{"formula": "TiTaPN", "sg": "I4̄m2", "xc": "SevenNet-0 (machine-learned potential)", "highest zone-centre vibration of the computed cell [cm⁻¹]": 537.4}
{"formula": "KNaSe", "sg": "F-43m", "xc": "DFT-HSE06", "calculated band gap [eV]": 2.95}
{"formula": "RuGeS", "sg": "Pmn2₁", "xc": "WC", "remark": "doubtful: it includes the strain energy of another functional's geometry", "formation energy [eV per atom]": -0.50}
{"formula": "ZnSiCS", "sg": "R3m", "xc": "DFT-PBEsol", "hole mass (harmonic mean over directions) [m_e]": 0.478, "shear modulus (Hill average) [GPa]": 84.38, "Young's modulus (Hill average) [GPa]": 210.1, "elastic constant C11 [GPa]": 266.7, "elastic constant C12 [GPa]": 66.90}
{"formula": "WSTe", "sg": "Pm", "case": "two-dimensional structure, number of layers: 1", "xc": "PBE+D3(BJ)", "remark": "doubtful", "density of states within about 0.2 eV of the Fermi level [states/eV per atom]": 0.196}
{"formula": "2H-silicon carbide", "sg": "P6₃mc", "case": "(112̄0) face, 6.2 Å film with H-terminated surfaces", "xc": "HSE06@PBE", "ionization energy [eV]": 5.93}
{"formula": "L12 Ru₃Nb", "case": "neutral V_Ru defect, Nb-rich environment, 32 atoms per supercell", "xc": "MACE-MPA-0 (machine-learned potential)", "formation energy [eV]": 2.14}
{"formula": "β-silicon nitride", "case": "C_N defect (site 2 of 2), 1-in-16 replacement", "xc": "DFT-PBE", "calculated widest gap near the Fermi level [eV]": 2.532, "lab value": "undoped Si3N4 (amorphous): band gap 5.0 eV (298 K)"}